Simulation summary

Formula; Symmetry; Case; Method; Remark; Result
gaseous RhOF⁺; -; doublet, cation of: fluorooxorhodium; ωB97X-D3(BJ); -; "harmonic wavenumber (mode 1 of 3 in ascending order) 189 cm-1; harmonic wavenumber (mode 2 of 3 in ascending order) 755 cm-1; harmonic wavenumber (mode 3 of 3 in ascending order) 1087 cm-1"
clean Ru(0001) surface; -; "band of the Ru-C stretch of CH bonded to two C and Ru (mixed with the Ru-N stretch of NH bonded to C and Ru; the lower in wavenumber of 2 such; one mode per cell) at the reacting site after the step aniline → NHPh* + H* (aniline dissociates at a bond to H), 1.0 nm² cell"; r2SCAN+rVV10; "such values missed their lab check in r2SCAN+rVV10; the product may have lower forms"; "harmonic wavenumber 458 cm-1; harmonic wavenumber with D in place of H 444 cm-1"
Si(110) covered with hydrogen except at the reacting site; -; band of the Si-H stretch of SiH bonded to Ge and two Si (one mode per cell) at the reacting site before the step SiH2Cl2(g) → SiH2Cl* + Cl* (at two bonded surface atoms (bare Ge and bare Ge)), 1.3 nm² cell; PBEsol; -; harmonic wavenumber 2061 cm-1
Ge(110) covered with hydrogen except at the reacting site; -; band of the Ge-H stretch of GeH bonded to three Ge (2 modes per cell) at the reacting site after the step SiH3CH3(g) → SiH2CH3* + H* (at two bonded surface atoms (bare Ge and bare Ge)), 1.4 nm² cell; rev-vdW-DF2; the product may have lower forms; harmonic wavenumber (intensity-weighted mean) 1945 cm-1
β-Si3N4(0001) with 6.0 NH2/nm² and 6.0 NH/nm²; -; "band of the rock of CH3 bonded to Si (the highest in wavenumber of 4 such; 2 modes per cell) at the reacting site after the step N-H* + SiMe3(NMe2) → N-SiMe2(NMe2)* + CH4, 1.5 nm² cell"; rev-vdW-DF2; "such values missed their lab check in r2SCAN+rVV10; the product may have lower forms"; harmonic wavenumber (intensity-weighted mean) 829 cm-1
beta-Ga2O3; C2/m; N on O's site next to interstitial H, charge 0, at a 3-fold site of O, Cs symmetry, local vibrational mode: the 3rd highest of 3, a bend or wag of H across its bond to N; HSE06 at r2SCAN's lattice; -; harmonic wavenumber 1217 cm-1
hydroxylated α-Al2O3(0001), with 15.3 bridging OH per nm²; -; "band of the bend of OH bonded to two Al (the highest in wavenumber of 5 such; one mode per cell) at the reacting site after the step O-H* + MoCl5 → O-MoCl4* + HCl, 1.4 nm² cell"; r2SCAN+rVV10; "such values missed their lab check in r2SCAN+rVV10; the product may have lower forms"; "harmonic wavenumber 966 cm-1; harmonic wavenumber with D in place of H 736 cm-1"
α-quartz SiO2; P3221; B on Si's site, charge -1, C2 symmetry, local vibrational mode: the highest of 2, in a phonon gap; HSE06 at r2SCAN's lattice; "its lab check passed, but had no case like this; may lie within the host's longitudinal optical band"; harmonic wavenumber 925 cm-1